According to GGA-PBEsol, cubic Ac$_{4}$AsSe$_{3}$ [Pm-3m] has a density ρ of 8.26 g/cm³ and a D(E$_{F}$) of 0.43 per eV per atom.

At the r²SCAN level, monoclinic TaPbBrF$_{6}$ [Cm] shows a density ρ of 5.67 g/cm³, an E$_{compound}$ − E$_{competing}$ phases of 15 meV atom⁻¹ and an atomization energy per atom of 4.87 eV/atom.

At the r²SCAN level, tetragonal MgGeP$_{2}$ [I-42d] shows a density ρ of 2.99 g/cm³ and an atomization energy per atom of 3.49 eV/atom. Experimentally, MgGeP2 (sphalerite, F-43m) has a density of 2.92 g/cm³ (298 K, X-ray).

At the r²SCAN level, orthorhombic MgLi$_{2}$GeO$_{4}$ [Pmn2$_{1}$] shows a density ρ of 3.37 g/cm³, an E$_{compound}$ − E$_{competing}$ phases of -7 meV atom⁻¹ and an atomization energy per atom of 4.85 eV/atom.

At the r2SCAN+rVV10 level, hexagonal AgMnLi$_{2}$B$_{4}$ [P-6m2] shows a density ρ of 4.47 g/cm³, an atomization energy per atom of 4.64 eV/atom and a D(E$_{F}$) of 0.211 per eV per atom.

According to r²SCAN, Ba4ZrB9N9F12 [C2] has a density ρ of 3.99 g/cm³, an E$_{compound}$ − E$_{competing}$ phases of 57 meV atom⁻¹ and an atomization energy per atom of 6.22 eV/atom.

At the r²SCAN level, rhombohedral ReSiN$_{2}$ [R-3m] shows a density ρ of 9.20 g/cm³, an E$_{compound}$ − E$_{competing}$ phases of -2 meV atom⁻¹, an atomization energy per atom of 6.23 eV/atom and a D(E$_{F}$) of 0.41 per eV per atom.

At the r2SCAN+rVV10 level, Rb2ZrOCl4 [P4/mmm] shows a density ρ of 3.11 g/cm³ and an atomization energy per atom of 4.52 eV/atom.